Task: estimate the DFT-r2SCAN result for Y5HfP6 (space group C2/m).
Answer: DOS within ~0.4 eV of E_F 0.160 states/eV per atom

Q: What does DFT-PBEsol give for the (010) surface of Li2CaI4 (space group C2/m) (11.4 Å film)?
A: The VBM depth below vacuum is 5.83 eV.